{"formula": "α-cristobalite SiO2(101) with 4.9 single silanols per nm²", "case": "band of the O-H stretch of weakly hydrogen-bonded OH bonded to Si (the 3rd highest in wavenumber of 3 such; one mode per cell) at the reacting site after the step Hf-O-H* + HfCl4 → Hf-O-HfCl3* + HCl (earlier: HfCl4 binds at O-H and loses Cl as HCl, then H2O replaces the grafted group's Cl with OH, releasing HCl (three times)), 1.6 nm² cell", "xc": "rev-vdW-DF2", "remark": "not checked against measurements; the product may have lower forms", "infrared intensity (per cell, field normal to the surface) [km/mol]": 170}
{"formula": "β-Si₃N₄(101̄0) with 4.5 NH₂/nm² and 4.5 NH/nm²", "case": "band of the twist of NH2 bonded to Hf and Si (mixed with the wag of NH2 bonded to Hf and Si; one mode per cell) at the reacting site after the step N-H* + HfCl4 → N-HfCl3* + HCl, 1.3 nm² cell", "xc": "rev-vdW-DF2", "remark": "not checked against measurements; the product may have lower forms", "infrared intensity (per cell, field normal to the surface) [km/mol]": 22}